Simulation summary

When a metal with a share of the trapped electrons at an O vacancy (charge 0) in amorphous oxide of In and Ga in the atomic ratio 2:1 is calculated with HSE06 on r2SCAN geometries (remark: such values missed their lab check; a learned potential made the glass; some sites may ionize in a larger cell; some sites aren't minima in HSE06; some sites include a lasting rearrangement of the glass), the gallium-71 quadrupolar coupling magnitude C_Q averaged across 16 sites where the atom is gallium is 17.0 MHz, the magnitude of the weakest ⁷¹Ga NMR quadrupolar coupling C_Q among 16 such Ga sites is 9.3 MHz, the absolute ⁷¹Ga C_Q (highest of 16 sites where that metal is Ga) is 31.0 MHz, the 1σ scatter in the magnitude of C_Q(⁷¹Ga) over 16 sites occupied by Ga is 5.8 MHz, the average magnitude of ⁷¹Ga C_Q in GaO_3 environments (12 sites) is 16.1 MHz and the average magnitude of ⁷¹Ga C_Q in GaO_4 environments (4 sites) is 19.9 MHz.